Calculations on the reaction H2(g) + Cl* → H* + HCl(g) (exchange with a surface group; the two bonds swap partners) at a surface Si atom on Si(001)-2x1:Cl containing one Ge atom in the subsurface position right below the reaction site (lateral cell area of 2.36 nm²) with HSE06-D3(BJ)//r2SCAN+rVV10 (remark: not checked against measurements) yield an adsorption energy of the reactant before it reacts (negative values mean binding) of -0.05 eV, an energy of reaction between isolated reactants and isolated products of 0.76 eV, an energy of the adsorbed products relative to the separated reactants, before desorption of 0.58 eV and a desorption energy E_des (gaseous product) of 0.18 eV.

Calculations on the reaction AsH2C(CH3)3(g) → AsHC(CH3)3* + H* (dissociative adsorption) at the two atoms of one dimer (bare Si and bare Si) on 2×1-reconstructed Si(001) with all other surface sites terminated by Cl (lateral cell size 2.36 nm²) with RPBE//r2SCAN+rVV10 (remark: not checked against measurements) yield a ΔE_ads of the pre-reaction complex (negative when bound) of -0.63 eV and an energy of reaction from isolated reactants to product of -1.25 eV.

With HSE06-D3(BJ)//r2SCAN+rVV10, we obtain for the etch step (*O)3SiF + H2O(g) → (*O)2SiF(OH) + *OH (H2O breaking the Si-O back bond) on amorphous SiO₂ surface bearing 4.1 OH per square nanometre (one Si at the site coordinated before the step to F at 1.58 Å and O at 1.60, 1.61 and 1.64 Å, 1.45 nm² simulation cell) (remark: not checked against measurements; one patch of a glass that a learned potential made; one site of one small amorphous model; the reference surface relaxed to a lower form; the surface is metastable, as it has a lower form) a ΔE_ads before reaction (negative if bound) of -0.65 eV, an E(product) − E(separated reactants) of -1.46 eV and a ΔE_rxn (separated reactants → product, most favourable site found) of -1.50 eV.

Calculations on the etch step (*N)2(*NH)SiF + HF(g) → (*N)(*NH)SiF2 + *NH (HF breaking the Si-N back bond (to *N)) on β-Si₃N₄(0001) surface with 6.0 OH groups and 6.0 NH groups per nm² (1.50 nm² slab model) with HSE06-D3(BJ)//r2SCAN+rVV10 with a ωB97M-V cluster correction (remark: not checked against measurements; the surface is metastable, as it has a lower form) yield a ΔE_ads prior to reaction (< 0 when bound) of -0.47 eV and an E(product) − E(separated reactants) of 0.21 eV.

Calculations on the reaction SiHCl3(g) → SiCl3* + H* (dissociative adsorption) at neighbouring atoms of two dimers in one row (bare Ge and bare Ge) on clean Ge(001)-2×1 (2.56 nm² cell) with r2SCAN+rVV10 (remark: not checked against measurements) yield an adsorption energy of the reactant before it reacts (negative values mean binding) of -0.42 eV and an energy of the product relative to the separated reactants of -1.56 eV.

Calculations on the reaction N2H4(g) → N2H3* + H* (dissociative adsorption; N2H3 goes to the Ga atom and H to the N atom) at two bonded surface atoms (bare Ga and bare N) on GaN(101̄0) clean surface (lateral cell area of 1.32 nm²) with ωB97M-V//r2SCAN+rVV10 (remark: not checked against measurements) yield an adsorption energy of the reactant before it reacts (negative values mean binding) of -2.11 eV and an energy of the product relative to the separated reactants of -3.18 eV.

With HSE06-D3(BJ)//r2SCAN+rVV10, we obtain for the etch step *ZnCl + HCl(g) → *ZnCl-Cl + H (on 1 O) (HCl splitting its H-Cl bond; once the site has reacted with 1 HCl) on clean a-InGaZnO₄ surface (at a site with one Zn that starts bonded to O at 1.96, O at 1.97, O at 2.05 and Cl at 2.30 Å, 1.16 nm² cell) (remark: not checked against measurements; one patch of a glass that a learned potential made; the reference surface relaxed to a lower form) a ΔE_ads prior to reaction (< 0 when bound) of -0.43 eV and an E(product) − E(separated reactants) of -0.98 eV.

Calculations on the etch step *TiBr + HBr(g) → *TiBr-Br + H (on 1 O) (HBr splitting its H-Br bond; once the site has reacted with 1 HBr) on bare rutile TiO2(110) (1.15 nm² cell) with rev-vdW-DF2//r2SCAN+rVV10 (remark: not checked against measurements; sensitive to the slab's thickness) yield a ΔE_ads before reaction (negative if bound) of -0.28 eV.

With HSE06-D3(BJ)//r2SCAN+rVV10, we obtain for the reaction O-H* + HfCp2Me2 → O-Hf(C5H5)2Me* + CH4 (first ligand exchange) on hydroxylated (1̄11) surface of monoclinic HfO₂, bearing 2.3 terminal and 2.3 bridging OH groups per square nanometre (lateral cell area of 1.31 nm²) (remark: not checked against measurements) an adsorption energy of the reactant before it reacts (negative values mean binding) of -1.37 eV, an energy of reaction between isolated reactants and isolated products of -2.72 eV, a reaction energy ΔE, separated reactants → separated products, at the most favorable site found of -2.90 eV, an energy of the adsorbed products relative to the separated reactants, before desorption of -3.09 eV and a desorption energy E_des (gaseous product) of 0.37 eV.

With r2SCAN+rVV10, we obtain for the reaction SiH2Cl2(g) + H* → SiH2Cl* + HCl(g) (exchange with a surface group; the two bonds swap partners) at a surface Si atom at a step's edge on H-covered 4H-SiC(0001̄) surface with steps one bilayer high (lateral cell area of 2.62 nm²) (remark: not checked against measurements) an adsorption energy of the reactant before it reacts (negative values mean binding) of -0.35 eV, an energy of reaction between isolated reactants and isolated products of 0.92 eV, an energy of the adsorbed products relative to the separated reactants, before desorption of 0.70 eV and a desorption energy E_des (gaseous product) of 0.22 eV.